Calculated properties

HSE06 hybrid DFT run on an O vacancy with added N near the interface of amorphous HfO2 on amorphous SiO2, 5.5 Å into the amorphous HfO2 from interface 1 (remark: one site in one model; a lower structure may be missing; the passivant doesn't stay bonded at the defect; includes a wider rearrangement of the stack; an unsure charge correction; not checked against measurements) finished: binding energy Eb referenced to an isolated N atom, positive for a bound state, for the Fermi level at the valence band maximum of amorphous HfO₂ = 8.55 eV
r2SCAN meta-GGA run on V_O–N complex near the Al₂SiO₅/GaN(0001) interface, 0.8 Å from the Ga-face GaN (0001) interface (interface 1) into the amorphous Al₂SiO₅ (remark: one site in one model; a lower structure may be missing; not checked against measurements) finished: binding energy with respect to atomic N (positive = exothermic binding), q = +2 → +2 = 2.40 eV, energy cost of removing the bound N as a free atom with the Fermi energy at the valence band edge Ev of GaN = 2.40 eV, energy released on binding a free N atom with the Fermi level in the middle of the GaN band gap = 3.50 eV